Q: What does PW91 give for Heusler InAu2Lu?
A: The average DOS within approximately ±0.2 eV of the Fermi level is 0.420 states/eV per atom and the average Fermi velocity is 9.032 10⁵ m/s.

Task: estimate the DFT-LDA result for W3Hf3Sb2 in No. 155.
Answer: average DOS within approximately ±0.2 eV of the Fermi level 0.445 states/eV per atom

Q: What does GGA-PBE give for Ni2Hf2GeSi3 in No. 6 (-1% uniaxial strain along [100])?
A: The average DOS within approximately ±0.2 eV of the Fermi level is 0.429 states/eV per atom, the E_strained − E_unstrained is 0.646 meV per atom and the uniaxial stress σ (positive in tension) is -1.510 GPa.

Q: What does GGA-PBE give for Al2Ta5C3 in No. 166 (+1% biaxial strain in the (0001) plane)?
A: The average DOS within approximately ±0.2 eV of the Fermi level is 0.234 states/eV per atom, the E_strained − E_unstrained is 3.658 meV per atom and the avg. in-plane stress (+ = tension) is 4.005 GPa.